## NiAs-type PtBi [P63/mmc], (20-21) surface
DFT-PBE results
specific surface energy: 0.71 J/m^2

## Ba2FeSnO6 [I4/mmm, No. 139]
r²SCAN+U results
atomic volume: 13.4 Å³ per atom

## Li3(SO4)Br [P6_3mc, No. 186]
DFT (r2SCAN) results
enthalpy of formation: -1.96 eV per atom

## WS2 containing 10^17.6 Nb atoms/cm³, grown at 1100 °C and anion richness 0.6 (0 = anion-poor, 1 = anion-rich)
VASP (PBEsol with hybrid band edges) results
common logarithm of the number of holes per cubic centimeter: 16.70
μ − μ_sat: -1.40 eV

## GaAs containing 10^16.7 Mg atoms/cm³, grown at 520 °C and anion richness 0.6 (0 = anion-poor, 1 = anion-rich)
HSE (33% exact exchange) defect energies in mass action results
remark: an upper limit
decimal logarithm of the compensation charge density in cm⁻³: 12

## GaN, doped with 10^17 cm⁻³ Mg, grown at 1380 °C with anion share 1 and 10^−2 bar of hydrogen, annealed at 800 °C
VASP (PBEsol) results
remark: hydrogen from H2 or its compound with the anion, whichever gives it the lower chemical potential
acceptor ionization energy: 0.218 eV

## NH-bridged silicon dimer terminated by H2N (left) and H (right)
VASP (PBE, half hole) results
Si 2p binding energy shift of the right atom: 0.95 eV

## WMoO6 [P-1]
r²SCAN+rVV10 results
atomic volume: 12.3 Å³ per atom